Relaxed structures from a DFT study of an adlayer of CH2CHCHCH2 on Rh(100)

They can include metastable forms and reference structures, such as a clean host or a free molecule. Learned potentials proposed many of the starting structures, and made any amorphous part.

A slab (C20H30Rh80), relaxed in rev-vdW-DF2 with the first 48 atoms held:
130
Lattice="10.7803 0 0 0 10.7803 0 0 0 27.5" pbc="T T F"
Rh 0 0 6
Rh 2.695 0 6
Rh 5.39 0 6
Rh 8.085 0 6
Rh 0 2.695 6
Rh 2.695 2.695 6
Rh 5.39 2.695 6
Rh 8.085 2.695 6
Rh 0 5.39 6
Rh 2.695 5.39 6
Rh 5.39 5.39 6
Rh 8.085 5.39 6
Rh 0 8.085 6
Rh 2.695 8.085 6
Rh 5.39 8.085 6
Rh 8.085 8.085 6
Rh 1.347 1.347 7.906
Rh 4.043 1.347 7.906
Rh 6.738 1.347 7.906
Rh 9.433 1.347 7.906
Rh 1.347 4.043 7.906
Rh 4.043 4.043 7.906
Rh 6.738 4.043 7.906
Rh 9.433 4.043 7.906
Rh 1.347 6.738 7.906
Rh 4.043 6.738 7.906
Rh 6.738 6.738 7.906
Rh 9.433 6.738 7.906
Rh 1.347 9.433 7.906
Rh 4.043 9.433 7.906
Rh 6.738 9.433 7.906
Rh 9.433 9.433 7.906
Rh 0 0 9.811
Rh 2.695 0 9.811
Rh 5.39 0 9.811
Rh 8.085 0 9.811
Rh 0 2.695 9.811
Rh 2.695 2.695 9.811
Rh 5.39 2.695 9.811
Rh 8.085 2.695 9.811
Rh 0 5.39 9.811
Rh 2.695 5.39 9.811
Rh 5.39 5.39 9.811
Rh 8.085 5.39 9.811
Rh 0 8.085 9.811
Rh 2.695 8.085 9.811
Rh 5.39 8.085 9.811
Rh 8.085 8.085 9.811
Rh 4.042 1.345 11.742
Rh 9.436 1.34 11.705
Rh 1.345 1.357 11.745
Rh 6.728 1.35 11.727
Rh 1.358 4.032 11.736
Rh 6.721 4.029 11.735
Rh 9.435 4.038 11.726
Rh 1.356 6.737 11.709
Rh 4.046 6.75 11.745
Rh 6.719 6.748 11.731
Rh 9.425 6.733 11.736
Rh 1.351 9.444 11.735
Rh 6.723 9.422 11.732
Rh 9.434 9.415 11.724
Rh 4.05 4.044 11.752
Rh 4.035 9.434 11.764
Rh 8.104 0.002 13.537
Rh 2.671 0.058 13.623
Rh 8.108 2.646 13.57
Rh 2.688 2.711 13.615
Rh 5.398 2.66 13.621
Rh 10.747 2.702 13.595
Rh 8.08 5.34 13.55
Rh 0.024 5.409 13.562
Rh 2.663 5.395 13.62
Rh 5.436 5.392 13.615
Rh 0.02 8.06 13.559
Rh 2.641 8.12 13.624
Rh 8.088 8.075 13.577
Rh 5.392 10.757 13.595
Rh 10.75 10.758 13.585
Rh 5.465 8.043 13.824
H 3.951 6.685 14.09
H 4.108 9.143 15.288
C 5.077 9.699 15.282
C 8.73 0.518 15.525
C 8.712 1.973 15.553
C 9.979 2.704 15.589
C 7.652 5.08 15.583
C 1.837 5.356 15.61
C 6.361 5.748 15.575
C 0.56 6.053 15.564
C 0.561 7.507 15.573
C 7.622 7.93 15.632
C 1.838 8.214 15.624
C 10.002 10.594 15.572
C 2.654 0.733 15.661
C 2.696 2.18 15.688
C 5.239 2.46 15.715
C 3.897 2.958 15.692
C 6.351 7.203 15.665
H 3.776 4.018 15.905
H 7.612 4.044 15.898
H 9.89 9.557 15.878
H 7.873 0.038 16.009
H 5.375 1.418 15.998
H 9.882 3.73 15.95
H 1.72 4.332 15.952
H 8.498 7.401 16.027
H 7.544 8.937 16.048
H 1.745 9.246 15.958
H 3.539 0.25 16.074
H 0.014 0.318 16.141
H 1.736 0.335 16.098
H 0.018 2.178 16.099
H 7.858 2.375 16.108
H 1.809 2.678 16.08
H 5.527 5.251 16.097
H 8.473 5.613 16.079
H 10.488 5.585 16.074
H 10.49 7.955 16.097
H 5.966 3.138 16.168
H 2.646 5.87 16.153
H 2.648 7.691 16.155
H 5.574 7.577 16.334
C 5.507 9.984 16.562
H 6.325 10.689 16.748
H 4.056 8.77 17.618
C 4.916 9.437 17.753
C 5.349 9.699 19.008
H 6.194 10.37 19.183
H 4.873 9.257 19.882

A slab (C20H30Rh80), relaxed in rev-vdW-DF2 with the first 48 atoms held:
130
Lattice="10.7803 0 0 0 10.7803 0 0 0 27.5" pbc="T T F"
Rh 0 0 6
Rh 2.695 0 6
Rh 5.39 0 6
Rh 8.085 0 6
Rh 0 2.695 6
Rh 2.695 2.695 6
Rh 5.39 2.695 6
Rh 8.085 2.695 6
Rh 0 5.39 6
Rh 2.695 5.39 6
Rh 5.39 5.39 6
Rh 8.085 5.39 6
Rh 0 8.085 6
Rh 2.695 8.085 6
Rh 5.39 8.085 6
Rh 8.085 8.085 6
Rh 1.347 1.347 7.906
Rh 4.043 1.347 7.906
Rh 6.738 1.347 7.906
Rh 9.433 1.347 7.906
Rh 1.347 4.043 7.906
Rh 4.043 4.043 7.906
Rh 6.738 4.043 7.906
Rh 9.433 4.043 7.906
Rh 1.347 6.738 7.906
Rh 4.043 6.738 7.906
Rh 6.738 6.738 7.906
Rh 9.433 6.738 7.906
Rh 1.347 9.433 7.906
Rh 4.043 9.433 7.906
Rh 6.738 9.433 7.906
Rh 9.433 9.433 7.906
Rh 0 0 9.811
Rh 2.695 0 9.811
Rh 5.39 0 9.811
Rh 8.085 0 9.811
Rh 0 2.695 9.811
Rh 2.695 2.695 9.811
Rh 5.39 2.695 9.811
Rh 8.085 2.695 9.811
Rh 0 5.39 9.811
Rh 2.695 5.39 9.811
Rh 5.39 5.39 9.811
Rh 8.085 5.39 9.811
Rh 0 8.085 9.811
Rh 2.695 8.085 9.811
Rh 5.39 8.085 9.811
Rh 8.085 8.085 9.811
Rh 1.345 1.347 11.715
Rh 6.723 1.347 11.721
Rh 4.026 1.35 11.734
Rh 9.432 1.35 11.714
Rh 1.346 4.048 11.723
Rh 4.042 4.055 11.723
Rh 6.739 4.059 11.745
Rh 9.433 4.051 11.737
Rh 1.353 6.735 11.724
Rh 4.039 6.744 11.739
Rh 1.353 9.44 11.717
Rh 4.061 9.435 11.74
Rh 9.414 9.435 11.724
Rh 9.451 6.716 11.769
Rh 6.761 6.752 11.759
Rh 6.743 9.427 11.766
Rh 2.696 0.023 13.543
Rh 10.771 0.04 13.543
Rh 5.381 2.706 13.505
Rh 10.757 2.664 13.534
Rh 2.7 5.411 13.538
Rh 5.366 0.011 13.644
Rh 8.075 0.042 13.609
Rh 8.084 2.687 13.58
Rh 8.052 5.383 13.641
Rh 0.036 8.052 13.581
Rh 2.703 8.112 13.603
Rh 5.407 8.07 13.613
Rh 8.164 8.114 13.647
Rh 2.72 2.697 13.666
Rh 5.356 5.386 13.659
Rh 10.761 5.352 13.689
C 10.504 9.084 15.422
C 1.51 3.249 15.481
C 1.193 4.675 15.522
C 2.265 8.992 15.487
H 2.232 10.112 15.529
H 10.565 10.205 15.498
C 7.896 0.735 15.648
C 7.963 2.189 15.619
C 0.958 8.375 15.603
C 9.188 8.455 15.576
C 6.649 0.014 15.694
C 5.342 0.586 15.682
H 0.658 2.571 15.695
C 6.019 5.183 15.719
C 7.463 5.363 15.687
C 5.104 6.279 15.712
C 5.527 7.665 15.676
H 5.24 1.667 15.833
C 2.813 2.734 15.763
C 10.628 5.088 15.764
H 2.014 5.353 15.815
H 7.069 2.701 15.998
H 9.923 4.298 16.025
H 4.067 6.078 15.998
H 9.254 7.47 16.048
H 6.567 7.818 15.985
H 6.712 9.754 15.999
H 8.755 0.228 16.1
H 8.882 2.581 16.076
H 3.577 3.433 16.123
H 5.633 4.213 16.053
H 8.019 4.545 16.145
H 7.8 6.331 16.068
H 0.926 7.409 16.113
H 8.441 9.074 16.085
H 4.543 0.007 16.161
H 2.882 1.727 16.18
H 4.852 8.38 16.158
H 3.031 8.605 16.169
H 10.439 6.025 16.289
H 1.022 9.866 18.122
C 1.111 0.164 18.256
H 2.121 0.582 18.275
H 9.812 0.499 18.39
C 0.032 0.95 18.402
C 0.088 2.386 18.588
H 1.086 2.841 18.574
H 8.781 2.74 18.785
C 9.788 3.164 18.768
H 9.875 4.242 18.905

A slab (C20H30Rh80), relaxed in rev-vdW-DF2 with the first 48 atoms held:
130
Lattice="10.7803 0 0 0 10.7803 0 0 0 27.5" pbc="T T F"
Rh 0 0 6
Rh 2.695 0 6
Rh 5.39 0 6
Rh 8.085 0 6
Rh 0 2.695 6
Rh 2.695 2.695 6
Rh 5.39 2.695 6
Rh 8.085 2.695 6
Rh 0 5.39 6
Rh 2.695 5.39 6
Rh 5.39 5.39 6
Rh 8.085 5.39 6
Rh 0 8.085 6
Rh 2.695 8.085 6
Rh 5.39 8.085 6
Rh 8.085 8.085 6
Rh 1.347 1.347 7.906
Rh 4.043 1.347 7.906
Rh 6.738 1.347 7.906
Rh 9.433 1.347 7.906
Rh 1.347 4.043 7.906
Rh 4.043 4.043 7.906
Rh 6.738 4.043 7.906
Rh 9.433 4.043 7.906
Rh 1.347 6.738 7.906
Rh 4.043 6.738 7.906
Rh 6.738 6.738 7.906
Rh 9.433 6.738 7.906
Rh 1.347 9.433 7.906
Rh 4.043 9.433 7.906
Rh 6.738 9.433 7.906
Rh 9.433 9.433 7.906
Rh 0 0 9.811
Rh 2.695 0 9.811
Rh 5.39 0 9.811
Rh 8.085 0 9.811
Rh 0 2.695 9.811
Rh 2.695 2.695 9.811
Rh 5.39 2.695 9.811
Rh 8.085 2.695 9.811
Rh 0 5.39 9.811
Rh 2.695 5.39 9.811
Rh 5.39 5.39 9.811
Rh 8.085 5.39 9.811
Rh 0 8.085 9.811
Rh 2.695 8.085 9.811
Rh 5.39 8.085 9.811
Rh 8.085 8.085 9.811
Rh 9.43 1.343 11.707
Rh 1.364 1.365 11.737
Rh 1.347 4.04 11.722
Rh 4.057 4.038 11.726
Rh 6.747 4.035 11.738
Rh 9.423 4.06 11.739
Rh 1.336 6.738 11.7
Rh 4.03 6.737 11.707
Rh 6.724 6.753 11.737
Rh 9.418 9.398 11.747
Rh 1.34 9.453 11.718
Rh 4.042 9.459 11.74
Rh 4.072 1.336 11.756
Rh 6.733 1.332 11.766
Rh 9.4 6.729 11.755
Rh 6.751 9.44 11.752
Rh 5.349 5.395 13.535
Rh 5.364 8.038 13.531
Rh 2.654 8.115 13.537
Rh 2.69 0.066 13.61
Rh 8.134 2.64 13.591
Rh 2.705 2.728 13.596
Rh 5.422 2.692 13.612
Rh 10.769 2.718 13.571
Rh 0.026 5.423 13.578
Rh 2.675 5.406 13.563
Rh 0.025 8.069 13.571
Rh 0.009 10.768 13.554
Rh 8.152 10.774 13.585
Rh 8.082 5.323 13.687
Rh 8.058 8.068 13.758
Rh 5.421 10.758 13.79
H 4.9 8.236 15.257
C 4.869 9.392 15.337
C 8.999 0.527 15.53
C 8.883 1.98 15.543
C 6.94 5.876 15.505
C 0.688 6.145 15.544
C 2.846 0.868 15.61
C 10.12 2.76 15.585
C 1.935 5.401 15.556
H 5.883 5.548 15.622
C 0.765 7.597 15.551
C 2.066 8.243 15.557
C 10.318 10.703 15.588
C 2.794 2.311 15.672
C 5.336 2.688 15.706
C 3.976 3.12 15.672
C 7.177 7.298 15.67
H 3.881 9.56 15.742
C 7.981 4.955 15.768
C 8.472 7.831 15.836
H 6.932 9.686 15.828
H 3.828 0.516 15.894
H 10.008 3.784 15.933
H 3.828 4.18 15.857
H 1.787 4.391 15.922
H 1.997 9.279 15.895
H 5.566 1.672 16.014
H 9.289 7.137 15.978
H 10.319 9.683 15.96
C 5.93 10.045 16.019
H 8.201 0.023 16.072
H 0.314 0.521 16.073
H 0.176 2.265 16.093
H 8.009 2.312 16.116
H 1.903 2.757 16.11
H 6.025 3.427 16.119
H 7.712 3.95 16.059
H 10.637 5.712 16.115
H 2.784 5.896 16.057
H 2.879 7.704 16.065
H 6.352 7.86 16.085
H -0.001 8.095 16.145
H 2.051 0.365 16.167
H 8.86 5.336 16.287
H 8.581 8.771 16.38
C 5.733 10.711 17.295
H 4.708 0.208 17.564
H 7.736 10.647 18.06
C 6.693 0.146 18.22
H 6.446 0.592 19.183

A slab (C20H30Rh80), relaxed in rev-vdW-DF2 with the first 48 atoms held:
130
Lattice="10.7803 0 0 0 10.7803 0 0 0 27.5" pbc="T T F"
Rh 0 0 6
Rh 2.695 0 6
Rh 5.39 0 6
Rh 8.085 0 6
Rh 0 2.695 6
Rh 2.695 2.695 6
Rh 5.39 2.695 6
Rh 8.085 2.695 6
Rh 0 5.39 6
Rh 2.695 5.39 6
Rh 5.39 5.39 6
Rh 8.085 5.39 6
Rh 0 8.085 6
Rh 2.695 8.085 6
Rh 5.39 8.085 6
Rh 8.085 8.085 6
Rh 1.347 1.347 7.906
Rh 4.043 1.347 7.906
Rh 6.738 1.347 7.906
Rh 9.433 1.347 7.906
Rh 1.347 4.043 7.906
Rh 4.043 4.043 7.906
Rh 6.738 4.043 7.906
Rh 9.433 4.043 7.906
Rh 1.347 6.738 7.906
Rh 4.043 6.738 7.906
Rh 6.738 6.738 7.906
Rh 9.433 6.738 7.906
Rh 1.347 9.433 7.906
Rh 4.043 9.433 7.906
Rh 6.738 9.433 7.906
Rh 9.433 9.433 7.906
Rh 0 0 9.811
Rh 2.695 0 9.811
Rh 5.39 0 9.811
Rh 8.085 0 9.811
Rh 0 2.695 9.811
Rh 2.695 2.695 9.811
Rh 5.39 2.695 9.811
Rh 8.085 2.695 9.811
Rh 0 5.39 9.811
Rh 2.695 5.39 9.811
Rh 5.39 5.39 9.811
Rh 8.085 5.39 9.811
Rh 0 8.085 9.811
Rh 2.695 8.085 9.811
Rh 5.39 8.085 9.811
Rh 8.085 8.085 9.811
Rh 1.349 1.335 11.741
Rh 6.711 1.36 11.745
Rh 9.439 1.353 11.735
Rh 1.337 4.049 11.722
Rh 4.054 3.998 11.728
Rh 6.761 4.027 11.739
Rh 9.431 4.058 11.741
Rh 6.753 6.738 11.72
Rh 9.43 6.732 11.746
Rh 1.323 6.753 11.739
Rh 4.051 6.76 11.7
Rh 1.367 9.428 11.744
Rh 6.739 9.442 11.731
Rh 9.429 9.425 11.743
Rh 4.023 1.335 11.761
Rh 4.056 9.455 11.759
Rh 2.703 5.391 13.51
Rh 5.377 5.409 13.48
Rh 8.088 0.022 13.573
Rh 0.003 2.703 13.583
Rh 2.644 2.695 13.578
Rh 8.114 2.677 13.604
Rh 0.005 5.433 13.637
Rh 8.058 5.377 13.629
Rh 2.734 8.028 13.585
Rh 0.002 8.119 13.62
Rh 5.421 8.086 13.593
Rh 8.081 8.094 13.612
Rh 0.008 10.768 13.578
Rh 5.309 2.817 13.736
Rh 5.388 10.724 13.661
Rh 2.705 10.752 13.704
H 6.032 2.177 15.223
C 5.45 1.196 15.315
C 4.688 5.24 15.451
C 3.327 5.728 15.487
C 3.024 7.142 15.516
C 7.86 0.603 15.6
C 8.258 2.011 15.603
C 0.671 2.852 15.624
C 2.119 2.876 15.6
C 10.637 4.022 15.632
C 5.91 8.108 15.645
C 10.73 8.785 15.637
C 0.223 10.207 15.625
C 6.463 0.272 15.675
C 5.017 3.857 15.672
C 0.218 5.396 15.733
C 7.805 5.577 15.715
C 8.162 6.963 15.655
C 7.358 8.136 15.655
C 1.53 10.767 15.732
H 9.593 3.811 15.81
C 2.788 10.139 15.77
H 4.559 1.269 15.933
H 2.518 3.814 15.929
H 5.421 5.915 15.863
H 9.202 7.147 15.859
H 3.815 7.759 15.927
H 2.826 9.083 15.948
H 9.271 2.096 15.982
H 2.077 7.326 16.027
H 5.389 8.991 16.009
H 7.862 9.027 16.03
H 10.237 0.073 16.063
H 1.514 0.984 16.109
H 0.173 1.982 16.055
H 2.65 2.075 16.12
H 6.821 5.321 16.076
H 1.209 5.655 16.068
H 0.698 8.168 16.145
H 9.747 8.62 16.071
H 7.596 2.689 16.167
H 4.269 3.234 16.155
H 5.979 3.747 16.184
H 8.55 4.969 16.225
H 2.684 5.17 16.164
H 10.252 6.018 16.218
H 5.511 7.26 16.189
H 8.51 10.699 16.154
H 3.581 10.685 16.283
H 6.201 10.268 16.378
